Calculated properties

- calcium gallium tin oxide CaGa2SnO6 [No. 148], CB electrons: r²SCAN + SOC thermoelectric power at 900 K and a carrier density of 1e+18 cm⁻³ -509 uV/K, thermoelectric power at 900 K and a carrier density of 1e+19 cm⁻³ -313 uV/K, thermoelectric power at 900 K and a carrier density of 1e+20 cm⁻³ -136 uV/K
- ordered CdTe0.25S0.75 [No. 160], valence-band holes: r²SCAN + SOC (remark: The undoped crystal's own electrons and holes change the coefficient by 10 μV/K or more up to 10¹⁹ per cm³ at 300 K, up to 10¹⁹ at 600 K and up to 10²⁰ at 900 K, and the second set's often at heavier doping and lower temperature too. Those values, of which some even have their sign reversed, hang on the gap, and on giving electrons and holes the same relaxation time. r2SCAN usually makes a gap too narrow. HSE06 gives these bands a gap of 0.37 eV) thermoelectric power at 900 K and a carrier density of 1e+18 cm⁻³ -51 uV/K, thermoelectric power at 900 K and a carrier density of 1e+19 cm⁻³ -9 uV/K, thermoelectric power at 900 K and a carrier density of 1e+20 cm⁻³ 109 uV/K
- In2GeS4 [No. 12], CB electrons: HSE06 + SOC thermoelectric power at 900 K and a carrier density of 1e+18 cm⁻³ -613 uV/K, thermoelectric power at 900 K and a carrier density of 1e+19 cm⁻³ -427 uV/K, thermoelectric power at 900 K and a carrier density of 1e+20 cm⁻³ -239 uV/K, thermoelectric power at 900 K and a carrier density of 1e+21 cm⁻³ -85 uV/K
- Sb4Se3S3 [Pmc21], electrons: r²SCAN + SOC (remark: The undoped crystal's own electrons and holes change the coefficient by 10 μV/K or more up to 10¹⁸ per cm³ at 900 K, and the second set's often at heavier doping and lower temperature too. Those values hang on the gap, and on giving electrons and holes the same relaxation time. r2SCAN usually makes a gap too narrow. HSE06 gives these bands a gap of 1.40 eV) thermoelectric power at 900 K and a carrier density of 1e+18 cm⁻³ -594 uV/K, thermoelectric power at 900 K and a carrier density of 1e+19 cm⁻³ -426 uV/K, thermoelectric power at 900 K and a carrier density of 1e+20 cm⁻³ -230 uV/K, thermoelectric power at 900 K and a carrier density of 1e+21 cm⁻³ -59 uV/K
- lithium palladium fluoride Li2PdF6 [No. 136], CB electrons: HSE06 + SOC thermoelectric power at 900 K and a carrier density of 1e+18 cm⁻³ -855 uV/K, thermoelectric power at 900 K and a carrier density of 1e+19 cm⁻³ -656 uV/K, thermoelectric power at 900 K and a carrier density of 1e+20 cm⁻³ -458 uV/K, thermoelectric power at 900 K and a carrier density of 1e+21 cm⁻³ -258 uV/K
- magnesium niobium oxide Mg3Nb2O8 [No. 12], CB electrons: HSE06 + SOC thermoelectric power at 900 K and a carrier density of 1e+18 cm⁻³ -835 uV/K, thermoelectric power at 900 K and a carrier density of 1e+19 cm⁻³ -636 uV/K, thermoelectric power at 900 K and a carrier density of 1e+20 cm⁻³ -438 uV/K, thermoelectric power at 900 K and a carrier density of 1e+21 cm⁻³ -243 uV/K
- Mg3Hg2Se5 [I-4m2], holes: r²SCAN + SOC (remark: The undoped crystal's own electrons and holes change the coefficient by 10 μV/K or more up to 10¹⁸ per cm³ at 900 K, and the second set's often at heavier doping and lower temperature too. Those values hang on the gap, and on giving electrons and holes the same relaxation time. r2SCAN usually makes a gap too narrow. HSE06 gives these bands a gap of 1.35 eV) thermoelectric power at 900 K and a carrier density of 1e+18 cm⁻³ 584 uV/K, thermoelectric power at 900 K and a carrier density of 1e+19 cm⁻³ 493 uV/K, thermoelectric power at 900 K and a carrier density of 1e+20 cm⁻³ 298 uV/K, thermoelectric power at 900 K and a carrier density of 1e+21 cm⁻³ 110 uV/K
- Sc2Pt3Si2 [Pbam], electrons: r²SCAN + SOC (remark: The undoped crystal's own electrons and holes change the coefficient by 10 μV/K or more up to 10²¹ per cm³ at 300 K, up to 10²¹ at 600 K and up to 10²¹ at 900 K, and the second set's often at heavier doping and lower temperature too. Those values, of which some even have their sign reversed, hang on the overlap, and on giving electrons and holes the same relaxation time. HSE06 gives these bands no gap) thermoelectric power at 900 K and a carrier density of 1e+18 cm⁻³ 10 uV/K, thermoelectric power at 900 K and a carrier density of 1e+19 cm⁻³ 10 uV/K, thermoelectric power at 900 K and a carrier density of 1e+20 cm⁻³ 10 uV/K, thermoelectric power at 900 K and a carrier density of 1e+21 cm⁻³ 4 uV/K
- BiSrSbO6 [No. 163], CB electrons: r²SCAN + SOC thermoelectric power at 900 K and a carrier density of 1e+18 cm⁻³ -555 uV/K, thermoelectric power at 900 K and a carrier density of 1e+19 cm⁻³ -358 uV/K, thermoelectric power at 900 K and a carrier density of 1e+20 cm⁻³ -175 uV/K, thermoelectric power at 900 K and a carrier density of 1e+21 cm⁻³ -52 uV/K
- magnesium zinc oxide Mg2ZnO3 [No. 164], CB electrons: HSE06 + SOC thermoelectric power at 900 K and a carrier density of 1e+18 cm⁻³ -496 uV/K, thermoelectric power at 900 K and a carrier density of 1e+19 cm⁻³ -300 uV/K, thermoelectric power at 900 K and a carrier density of 1e+20 cm⁻³ -126 uV/K
- C8H8CaO8 [P-1], holes: r²SCAN + SOC (remark: The holes are so heavy that they may hop rather than move in bands, which the calculation assumes) thermoelectric power at 900 K and a carrier density of 1e+18 cm⁻³ 758 uV/K, thermoelectric power at 900 K and a carrier density of 1e+19 cm⁻³ 560 uV/K, thermoelectric power at 900 K and a carrier density of 1e+20 cm⁻³ 360 uV/K, thermoelectric power at 900 K and a carrier density of 1e+21 cm⁻³ 155 uV/K
- Na3SbS4 [No. 217], valence-band holes: r²SCAN + SOC thermoelectric power at 900 K and a carrier density of 1e+18 cm⁻³ 776 uV/K, thermoelectric power at 900 K and a carrier density of 1e+19 cm⁻³ 578 uV/K, thermoelectric power at 900 K and a carrier density of 1e+20 cm⁻³ 380 uV/K, thermoelectric power at 900 K and a carrier density of 1e+21 cm⁻³ 192 uV/K
- ScAs3O9 [Cc], holes: HSE06 + SOC (remark: The holes are so heavy that they may hop rather than move in bands, which the calculation assumes) thermoelectric power at 900 K and a carrier density of 1e+18 cm⁻³ 794 uV/K, thermoelectric power at 900 K and a carrier density of 1e+19 cm⁻³ 596 uV/K, thermoelectric power at 900 K and a carrier density of 1e+20 cm⁻³ 397 uV/K, thermoelectric power at 900 K and a carrier density of 1e+21 cm⁻³ 197 uV/K
- Ag5PO4F2 [No. 38], CB electrons: HSE06 + SOC thermoelectric power at 900 K and a carrier density of 1e+18 cm⁻³ -536 uV/K, thermoelectric power at 900 K and a carrier density of 1e+19 cm⁻³ -339 uV/K, thermoelectric power at 900 K and a carrier density of 1e+20 cm⁻³ -157 uV/K
- CH4CsN3 [No. 62], valence-band holes: r²SCAN + SOC thermoelectric power at 900 K and a carrier density of 1e+18 cm⁻³ 772 uV/K, thermoelectric power at 900 K and a carrier density of 1e+19 cm⁻³ 573 uV/K, thermoelectric power at 900 K and a carrier density of 1e+20 cm⁻³ 375 uV/K, thermoelectric power at 900 K and a carrier density of 1e+21 cm⁻³ 179 uV/K
- bismuth magnesium oxide Bi4MgO8 [No. 2], valence-band holes: HSE06 + SOC thermoelectric power at 900 K and a carrier density of 1e+18 cm⁻³ 763 uV/K, thermoelectric power at 900 K and a carrier density of 1e+19 cm⁻³ 566 uV/K, thermoelectric power at 900 K and a carrier density of 1e+20 cm⁻³ 368 uV/K, thermoelectric power at 900 K and a carrier density of 1e+21 cm⁻³ 175 uV/K
- Ca3B4H12O3 [No. 36], valence-band holes: r²SCAN + SOC thermoelectric power at 900 K and a carrier density of 1e+18 cm⁻³ 745 uV/K, thermoelectric power at 900 K and a carrier density of 1e+19 cm⁻³ 547 uV/K, thermoelectric power at 900 K and a carrier density of 1e+20 cm⁻³ 348 uV/K, thermoelectric power at 900 K and a carrier density of 1e+21 cm⁻³ 150 uV/K
- Ca5Si3 [I4/mcm], electrons: HSE06 + SOC thermoelectric power at 900 K and a carrier density of 1e+18 cm⁻³ -28 uV/K, thermoelectric power at 900 K and a carrier density of 1e+19 cm⁻³ -29 uV/K, thermoelectric power at 900 K and a carrier density of 1e+20 cm⁻³ -38 uV/K, thermoelectric power at 900 K and a carrier density of 1e+21 cm⁻³ -59 uV/K
- dolomite (CaMgC2O6), valence-band holes: HSE06 + SOC (remark: The holes are so heavy that they may hop rather than move in bands, which the calculation assumes) thermoelectric power at 900 K and a carrier density of 1e+18 cm⁻³ 899 uV/K, thermoelectric power at 900 K and a carrier density of 1e+19 cm⁻³ 701 uV/K, thermoelectric power at 900 K and a carrier density of 1e+20 cm⁻³ 502 uV/K, thermoelectric power at 900 K and a carrier density of 1e+21 cm⁻³ 303 uV/K
- ordered Sr0.5Ca0.5Te [No. 166], CB electrons: r²SCAN + SOC thermoelectric power at 900 K and a carrier density of 1e+18 cm⁻³ -629 uV/K, thermoelectric power at 900 K and a carrier density of 1e+19 cm⁻³ -431 uV/K, thermoelectric power at 900 K and a carrier density of 1e+20 cm⁻³ -238 uV/K, thermoelectric power at 900 K and a carrier density of 1e+21 cm⁻³ -86 uV/K
- calcium silver oxide CaAg2O4 [No. 88], CB electrons: HSE06 + SOC thermoelectric power at 900 K and a carrier density of 1e+18 cm⁻³ -704 uV/K, thermoelectric power at 900 K and a carrier density of 1e+19 cm⁻³ -506 uV/K, thermoelectric power at 900 K and a carrier density of 1e+20 cm⁻³ -310 uV/K, thermoelectric power at 900 K and a carrier density of 1e+21 cm⁻³ -128 uV/K
- ZrCaGeO5 [No. 2], valence-band holes: HSE06 + SOC thermoelectric power at 900 K and a carrier density of 1e+18 cm⁻³ 837 uV/K, thermoelectric power at 900 K and a carrier density of 1e+19 cm⁻³ 638 uV/K, thermoelectric power at 900 K and a carrier density of 1e+20 cm⁻³ 440 uV/K, thermoelectric power at 900 K and a carrier density of 1e+21 cm⁻³ 241 uV/K
- ordered Mg0.75Hg0.25Te [No. 215], CB electrons: HSE06 + SOC thermoelectric power at 900 K and a carrier density of 1e+18 cm⁻³ -468 uV/K, thermoelectric power at 900 K and a carrier density of 1e+19 cm⁻³ -277 uV/K, thermoelectric power at 900 K and a carrier density of 1e+20 cm⁻³ -118 uV/K
- MgSe2O5 [Pbcn], electrons: HSE06 + SOC thermoelectric power at 900 K and a carrier density of 1e+18 cm⁻³ -663 uV/K, thermoelectric power at 900 K and a carrier density of 1e+19 cm⁻³ -465 uV/K, thermoelectric power at 900 K and a carrier density of 1e+20 cm⁻³ -270 uV/K, thermoelectric power at 900 K and a carrier density of 1e+21 cm⁻³ -102 uV/K
- thallium tantalum selenide Tl3TaSe4 [No. 217], CB electrons: r²SCAN + SOC thermoelectric power at 900 K and a carrier density of 1e+18 cm⁻³ -715 uV/K, thermoelectric power at 900 K and a carrier density of 1e+19 cm⁻³ -517 uV/K, thermoelectric power at 900 K and a carrier density of 1e+20 cm⁻³ -324 uV/K, thermoelectric power at 900 K and a carrier density of 1e+21 cm⁻³ -151 uV/K
- intermetallic PrCuPb [No. 194], CB electrons: DFT-HSE06 thermoelectric power at 900 K and a carrier density of 1e+18 cm⁻³ -18 uV/K, thermoelectric power at 900 K and a carrier density of 1e+19 cm⁻³ -18 uV/K, thermoelectric power at 900 K and a carrier density of 1e+20 cm⁻³ -18 uV/K, thermoelectric power at 900 K and a carrier density of 1e+21 cm⁻³ -21 uV/K
- AlAgGeS4 [No. 82], CB electrons: r²SCAN + SOC thermoelectric power at 900 K and a carrier density of 1e+18 cm⁻³ -782 uV/K, thermoelectric power at 900 K and a carrier density of 1e+19 cm⁻³ -583 uV/K, thermoelectric power at 900 K and a carrier density of 1e+20 cm⁻³ -385 uV/K, thermoelectric power at 900 K and a carrier density of 1e+21 cm⁻³ -187 uV/K
- cesium sodium thallium fluoride Cs2NaTlF6 [No. 225], CB electrons: r²SCAN + SOC thermoelectric power at 900 K and a carrier density of 1e+18 cm⁻³ -609 uV/K, thermoelectric power at 900 K and a carrier density of 1e+19 cm⁻³ -411 uV/K, thermoelectric power at 900 K and a carrier density of 1e+20 cm⁻³ -220 uV/K, thermoelectric power at 900 K and a carrier density of 1e+21 cm⁻³ -69 uV/K
- barium titanium oxide BaTi2O5 [No. 5], CB electrons: HSE06 + SOC thermoelectric power at 900 K and a carrier density of 1e+18 cm⁻³ -661 uV/K, thermoelectric power at 900 K and a carrier density of 1e+19 cm⁻³ -463 uV/K, thermoelectric power at 900 K and a carrier density of 1e+20 cm⁻³ -268 uV/K, thermoelectric power at 900 K and a carrier density of 1e+21 cm⁻³ -101 uV/K
- monoclinic Ag2CO3, valence-band holes: r²SCAN + SOC (remark: The undoped crystal's own electrons and holes change the coefficient by 10 μV/K or more up to 10¹⁸ per cm³ at 600 K and up to 10¹⁹ at 900 K, and the second set's often at heavier doping and lower temperature too. Those values hang on the gap, and on giving electrons and holes the same relaxation time. r2SCAN usually makes a gap too narrow. HSE06 gives these bands a gap of 1.87 eV) thermoelectric power at 900 K and a carrier density of 1e+18 cm⁻³ 76 uV/K, thermoelectric power at 900 K and a carrier density of 1e+19 cm⁻³ 513 uV/K, thermoelectric power at 900 K and a carrier density of 1e+20 cm⁻³ 362 uV/K, thermoelectric power at 900 K and a carrier density of 1e+21 cm⁻³ 168 uV/K
- SiPO5H [No. 15], CB electrons: HSE06 + SOC thermoelectric power at 900 K and a carrier density of 1e+18 cm⁻³ -543 uV/K, thermoelectric power at 900 K and a carrier density of 1e+19 cm⁻³ -346 uV/K, thermoelectric power at 900 K and a carrier density of 1e+20 cm⁻³ -162 uV/K
- Ag2BaSiTe2Se2 [No. 5], valence-band holes: HSE06 + SOC thermoelectric power at 900 K and a carrier density of 1e+18 cm⁻³ 500 uV/K, thermoelectric power at 900 K and a carrier density of 1e+19 cm⁻³ 313 uV/K, thermoelectric power at 900 K and a carrier density of 1e+20 cm⁻³ 138 uV/K